Calculated properties

We ran ωB97X-D3(BJ) on the protolytic ligand substitution of ZrF4(g) with HN(CH3)2(g) that produces Zr(N(CH3)2)F3(g) and releases HF(g) and found that its d(Zr-F) for the reacting bond of reactant 1 is 1.90 Å, its Mayer bond order of the first reactant's reacting zirconium–fluorine bond is 0.92, its Hirshfeld atomic charge on zirconium in reactant 1 is 1.06 e, its bond distance d(H–N) (reactant 2, reacting bond) is 1.01 Å and its BO_Mayer(H–N) of the reacting bond in reactant 2 is 0.98.